Computed values

With HISS, we obtain for interstitial O near the interface of amorphous Al2O3 on amorphous In3GaZn2O8 (2.5 Å into the amorphous In3GaZn2O8 from interface 2, bonded to 1 Ga + 2 In + 1 Zn at charge +1, bonded to 3 In + 1 Zn at charge -2) (remark: one site in one model; not converged with the cell's size; the same calculation in HSE06 missed its lab check) an effective correlation energy U (charge -1) of -1.58 eV.
With hybrid DFT (HSE06), we obtain for vacant O site near the junction of HfSiO4 with the (001) surface of Si (amorphous HfSiO4 side, 4.0 Å from Si/HfSiO4 interface 1 at the upper Si(001) face, site with 2 Hf and 1 Si as bonded neighbors) (remark: one site in one model; includes a wider rearrangement of the stack; a nearby site is lower; a lower state of another sort isn't counted; the defect moves or rebonds away from this site; not converged with the cell's size; a lower structure may be missing; this method missed its lab check) an effective correlation energy U (charge +1) of 0.33 eV.
With TASK, we obtain for interstitial hydrogen close to the interface of amorphous Al2O3 with the (001) face of In2O3 in the bixbyite structure (depth of 0.6 Å in amorphous Al2O3 from interface 2, 1 O neighbor(s) in charge state +1, 2 Al neighbor(s) in charge state -1) (remark: one site in one model; its depth differs with its charge; the same calculation in HSE06 missed its lab check) an effective correlation energy U (charge 0) of -3.94 eV.
With DFT (r2SCAN), we obtain for the Si-for-C substitution in the near-interface region of the Al2O3/4H-SiC(0001) stack (in 4H-SiC, 3.2 Å from interface 2 on the C face (000-1) facing Al2O3, bonded to 4 Si) (remark: one site in one model; the same calculation in HSE06 missed its lab check) an effective correlation energy U (charge +1) of 0.37 eV, an effective correlation energy U (charge 0) of 2.20 eV and an effective correlation energy U (charge -1) of -0.79 eV.
With TASK, we obtain for a Ga vacancy near the interface of pseudomorphic Al0.25Ga0.75N on GaN(0001) (3.5 Å into the Al0.25Ga0.75N from interface 2, the N face, (000-1), of GaN against Al0.25Ga0.75N, at a site bonded to 4 N) (remark: one site in one model; a broken-symmetry spin state; the same calculation in HSE06 missed its lab check) an effective correlation energy U (charge 0) of 0.87 eV.